Calculated properties

[HSE06] interstitial H near the interface of Al2O3 on In-terminated InP(001), 9.1 Å into the InP from interface 1, the upper cation-terminated (001) face of InP against Al2O3, bonded to 1 P at charge +1, bonded to 1 In at charge -1 (remark: one site in one model; a metastable level; its depth differs with its charge; this method missed its lab check; includes rebonding): vertical level above valence band of InP (charge 0 to -1) = 1.88 eV, relaxation energy after the vertical transition (charge 0 to -1) = 0.89 eV, vertical level above valence band of InP (charge -1 to 0) = 0.04 eV, relaxation energy after the vertical transition (charge -1 to 0) = 0.94 eV, mass-weighted displacement ΔQ between the charge states (0/-1) = 8.4 amu^½ Å